{"formula": "ordered Si0.5Ge0.5", "sg": "P2_1/m, #11", "case": "-2% biaxial strain in the (001) plane", "xc": "r2SCAN", "me* [m_e]": 0.29}
{"formula": "ScInGa2O6", "sg": "R3", "case": "+2.25% biaxial strain in the (0001) plane", "xc": "PW91", "me* [m_e]": 0.28}